InGaZnO4 (space group R3m) doped with 3.1×10²¹ cm⁻³ Sb on 25% of the Zn sites, crystal with Ga layers and Zn layers kept apart, neutral dopants (q = 0) in a periodic array, cell vectors fixed at the undoped r2SCAN lattice, site symmetry 1, no spin-orbit interaction by LAK on r²SCAN geometries (remark: the same calculation in HSE06 missed its lab check; the host is distorted throughout the cell; another form is close in energy, and other methods may prefer it) => electron optical mass 0.781 mₑ, bare free-carrier plasmon energy 2.33 eV
InGaZnO4 (space group R3m) doped with 1.4×10²¹ cm⁻³ As on 11.1% of the Zn sites, crystal with Ga layers and Zn layers kept apart, neutral dopants (q = 0) in a periodic array, cell vectors fixed at the undoped r2SCAN lattice, site symmetry 1, no spin-orbit interaction by HSE06 on r²SCAN geometries (remark: this method missed its lab check; another form is close in energy, and other methods may prefer it) => electron optical mass 0.470 mₑ, bare free-carrier plasmon energy 2.00 eV
O-doped AlN (P63mc, 6.25% of N sites substituted, 3.0×10²¹ cm⁻³), periodically doped with neutral impurities, r2SCAN cell parameters from before doping, excluding SOC by r2SCAN (remark: the same calculation in HSE06 missed its lab check; the sampled k-points may miss some valleys) => electron optical mass 0.559 mₑ, bare free-carrier plasmon energy 2.72 eV
R3m phase of InGaZnO4 with tin impurities occupying 4% of the zinc lattice sites (4.9×10²⁰ per cm³), crystalline, Ga and Zn in distinct layers, ordered neutral dopants, lattice constants fixed at pristine r2SCAN values, SOC neglected by LAK on r²SCAN geometries (remark: the same calculation in HSE06 missed its lab check; the mass is rough, as the band is strongly mixed) => electron optical mass 0.364 mₑ, bare free-carrier plasmon energy 1.93 eV
W-substituted Zn2SnO4 (P4122) (6.25% Sn-site substitution, [W] = 7.7×10²⁰ cm⁻³), periodically doped with neutral impurities, r2SCAN cell parameters from before doping, excluding SOC by LAK on r²SCAN geometries (remark: the same calculation in HSE06 missed its lab check; the mass is rough, as the band is strongly mixed; dopant states pin the Fermi level, so the carrier count is an estimate) => electron optical mass 0.416 mₑ, bare free-carrier plasmon energy 1.42 eV
Br-doped HfS2 (P3̅m1), 2.08% Br_S, 6.2×10²⁰ cm⁻³, layered bulk, neutral dopants in a periodic supercell, undoped r2SCAN+rVV10 lattice parameters, without SOC by TASK on r²SCAN+rVV10 geometries (remark: the same calculation in HSE06 missed its lab check) => electron optical mass 0.732 mₑ, bare free-carrier plasmon energy 1.08 eV